First-principles data

* NaPd6InO8 (space group Pm-3): r²SCAN colour CIELAB (L*) 67, colour CIELAB (a*) 2, colour CIELAB (b*) 1, colour CIELAB (C*) 2